{"formula": "francium nickel selenide (Fr2Ni3Se4)", "sg": "Fmmm", "xc": "r2SCAN+rVV10", "electron effective mass mn* (density of states) [m₀]": 3.2, "effective density of states in the conduction band at room temperature [cm⁻³]": 1.4e+20, "CB1–CB2 separation [eV]": 0.31, "hole eff. mass [m₀]": 1.7, "m*_DOS,h [m₀]": 4.6, "valence band effective density of states Nv at room temperature [cm⁻³]": 2.5e+20}
{"formula": "rubidium copper telluride (RbCuTe)", "sg": "P-6m2", "xc": "r2SCAN+rVV10", "electron effective mass mn* (density of states) [m₀]": 0.17, "effective density of states in the conduction band at room temperature [cm⁻³]": 1.8e+18, "CB1–CB2 separation [eV]": 1.05, "hole eff. mass [m₀]": 0.43, "m*_DOS,h [m₀]": 1.2, "valence band effective density of states Nv at room temperature [cm⁻³]": 3.5e+19}